Simulation summary

Within DFT-PBEsol, the band of the O-H stretch of hydrogen-bonded OH bonded to two Hf (2 modes per cell) at the reacting site before the step O-H* + MoF6 → O-MoF5* + HF on hydroxylated m-HfO2(-111) surface (OH coverage: 2.3 nm⁻² terminal, 2.3 nm⁻² bridging) (in-plane cell area of 1.3 nm²) (remark: not checked against measurements; other bonds also changed, which the equation doesn't show; rough, from few k-points) is found to have a per-cell infrared absorption intensity summed over x and y in the surface plane of 5000 km/mol.

The band of the twist of NH2 bonded to Hf and Si (mixed with the wag of NH2 bonded to Hf and Si; the higher in wavenumber of 2 such; one mode per cell) at the reacting site before the step N-HfCl2(NH2)* + NH3 → N-HfCl(NH2)2* + HCl (earlier: HfCl4 binds at N-H and loses Cl as HCl, then NH3 replaces the grafted group's Cl with NH2, releasing HCl) on β-Si3N4(0001) with 6.0 NH2 and 6.0 NH per nm² (1.5 nm² cell) was studied in DFT-PBEsol (remark: not checked against measurements), where its IR intensity per cell with the field normal to the surface equals 22 km/mol.

The band of the antisymmetric C-H stretch of CH3 bonded to N (mixed with the symmetric C-H stretch of CH3 bonded to C; antisymmetric C-H stretch of CH2 bonded to C and N; the lower in wavenumber of 2 such; one mode per cell) at the reacting site after the step (O)2Hf(NEtMe)2* + H2O → (O)2Hf(NEtMe)(OH)* + HNEtMe (earlier: Hf(NEtMe)4 binds at O-H and loses NEtMe as HNEtMe, then the grafted group loses NEtMe as HNEtMe to another O-H) on SiO2 (amorphous, surface OH: 4.1 nm⁻²) (in-plane cell area of 1.5 nm²) was studied in DFT-PBEsol (remark: not checked against measurements; one small patch, and a learned potential made the glass; the product may have lower forms), where its IR intensity per cell with the field normal to the surface equals 5.6 km/mol.

Within DFT-PBEsol, the band of the Si-H stretch of SiH bonded to three Si (one mode per cell) at the reacting site after the step SiH2Cl2(g) → SiH2Cl* + Cl* (at two neighbouring top atoms (bare Si and bare Si)) on H-terminated Si(111) (apart from the reaction site) (in-plane cell area of 1.2 nm²) (remark: not checked against measurements; the product may have lower forms) is found to have an IR intensity per cell with the field normal to the surface of 3.8 km/mol.

The band of the Mo-O stretch of O bonded to Mo (the lower in wavenumber of 2 such; one mode per cell) at the reacting site after the step O-H* + O-MoO2Cl* → (O)2MoO2* + HCl (earlier: MoO2Cl2 binds at O-H and loses Cl as HCl) on InGaZnO4 (amorphous, surface OH: 6.9 nm⁻²) (in-plane cell area of 1.2 nm²) was studied in DFT-PBEsol (remark: not checked against measurements; one small patch, and a learned potential made the glass; the product may have lower forms; rough, from few k-points), where its per-cell infrared absorption intensity summed over x and y in the surface plane equals 240 km/mol.